With r2SCAN meta-GGA, we obtain for NaLiS₂ (P6₃/mmc) a volume of 19 Å³ per atom. Calculations on BaPbTi₂O₆ (Fm3̄m) with BLYP yield a volume of 13 Å³ per atom. Calculations on TiVC₂ (R3̄m) (ε_biax = +1% in the (112̄0) plane) with GFN1-xTB (tight binding) yield a volume of 9 Å³ per atom. With PET-MAD-S 1.6 (machine-learned potential), we obtain for CdZn2Te3 (P3m1) (at 2 GPa) a volume of 29 Å³ per atom. With DFT (PBEsol), we obtain for SrNi2ZrO6 (P4/mmm) (at 12 GPa) a volume of 10 Å³ per atom. With PET-OMAD-S (machine-learned potential), we obtain for NaAu₄Sb₂ (R3̄m) a volume of 22 Å³ per atom. With SevenNet-l3i5 (machine-learned potential), we obtain for GaAlO₃ (Cm) (ε_biax = -2% in the (100) plane) a volume of 10 Å³ per atom. Calculations on Mo₄SeTe₇ (P3m1) with rev-vdW-DF2 yield a volume of 25 Å³ per atom.